Simulation summary

| crystal | symmetry | system | theory | free-to-bound emission linewidth at room temperature (hole capture in charge state -1) [eV] |
|---|---|---|---|---|
| magnesium zinc selenide (MgZnSe2) | Pmn21, #31 | Se antisite on the Zn site (Se(Zn)) | r2SCAN+rVV10 with HSE06 band edges | 0.53 |